Calculated properties

TiPdSi₂ in Pmn2₁ by TPSS -> N(E) within ~0.2 eV of E_F 0.424 states/eV per atom
Al8P3NAs4 in R3m by GFN1-xTB (tight binding) -> c44 26.49 GPa, VRH Poisson's ratio 0.309, hardness (Vickers, empirical estimate) 4.550 GPa, longitudinal wave speed c_L in a polycrystal 5.846 km s⁻¹, polycrystalline transverse sound velocity 3.075 km s⁻¹, θ_D^el 375.4 K
CuPt-ordered Ga₀.₅Al₀.₅As by DFT-r2SCAN -> formation energy -0.32 eV/atom
Ba₄GdAs₂P₂ in Cmce by PBE+U -> a-axis lattice constant 16.11 Å, lattice constant b 8.441 Å, unit-cell edge length c 8.481 Å
CdSnSSe in P4/mmm, at the lattice parameters of PbSnSSe by DFT-HSE06 -> theoretical bandgap energy 0.00 eV
AuCuSb2 in P-3m1 by MS2 (remark: doubtful: it includes the strain energy of another functional's geometry) -> formation energy -0.04 eV/atom
Ta₃Al₅ in Pmmm by MACE-MPA-0 (machine-learned potential) -> average volume per atom 16.2 Å³/atom
Ta₃SnTe₆ in P6₃/mcm by PW91 (remark: doubtful: it includes the strain energy of another functional's geometry) -> formation energy -0.30 eV/atom
CuInS₂ in P6₃/mmc by DFT-HSE06 -> theoretical bandgap energy 1.98 eV [experiment: CuInS2 (chalcopyrite, I-42d): band gap = 1.5 eV]
LiBiF₄ in R3̄m by PET-MAD-S 1.6+D3(BJ) (machine-learned potential) -> formation energy -2.68 eV/atom
ordered TiNiGe₀.₅Si₀.₅ in P2₁/m, +0.5% isotropic strain within the (010) plane by DFT-PBEsol -> strain-induced change in total energy 0.547 meV/atom, average in-plane stress (σ_xx + σ_yy)/2 (tensile > 0) 1.381 GPa
TiTaNbC₃ in P3̄m1, P3̄m1 chemical order, 33% hetero-pairs by DFT-PBE -> N(E) within ~0.4 eV of E_F 0.312 states/eV per atom
CuAu-ordered GaAs₀.₅Sb₀.₅ in P4̄m2, at the lattice parameters of Ga₂PSb by PBEsol+D3(BJ) -> theoretical bandgap energy 0.22 eV [experiment: unstrained GaAs0.5Sb0.5 (alloy, F-43m): band gap = 0.81 eV]
CuPdSn in I4/mmm by DFT-PBEsol (remark: without LO-TO splitting) -> maximum zone-center phonon frequency (no LO-TO splitting) 213 1/cm
InGaPAs in R3m, -0.75% uniaxial strain along [0001] by DFT-r2SCAN (remark: without LO-TO splitting) -> maximum zone-center phonon frequency (no LO-TO splitting) 325 1/cm
Sn2SiC in Cm by DFT-r2SCAN -> mass density 5.551 g cm⁻³, average nearest-neighbor distance 2.206 Å, a-axis lattice constant 12.45 Å, lattice constant b 3.827 Å, unit-cell edge length c 7.033 Å, β angle of the conventional unit cell 97.73 °
Cd₂ZnF₆ in P3̄m1 by PBE0@PBE -> theoretical bandgap energy 5.91 eV
Mo₃ReS₈ in P6̄m2, under uniaxial strain of -3% in the [11̄00] direction by GFN1-xTB (tight binding) (remark: doubtful: it relaxed to a cell whose proportions differ from the given one's by over 8%) -> average volume per atom 17.5 Å³/atom
BaBi₂Te₄, freestanding sheet by DFT-r2SCAN -> theoretical lowest direct bandgap 1.635 eV
ordered In₀.₂₅Ga₀.₂₅Sc₀.₅N in P4̄2m by SevenNet-l3i5+D3(BJ) (machine-learned potential) -> c44 63.43 GPa
Cu₂ZnPbS₄ in I4̄ by DFT-PBE (remark: without LO-TO splitting) -> maximum zone-center phonon frequency (no LO-TO splitting) 285 1/cm
Ga2AlP2As in P3m1 by DFT-r2SCAN -> m_e* 0.38 mₑ
ordered Sn₀.₅Ge₀.₅S₀.₅Se₀.₅, freestanding sheet, in-plane strain: +2%, biaxial by DFT (LDA) (remark: doubtful) -> ionization potential (IP) 5.08 eV
ReCoNiAl in P4mm by DFT-PBEsol -> N(E) within ~0.2 eV of E_F 0.777 states/eV per atom, ⟨v_F⟩ 2.665 10⁵ m/s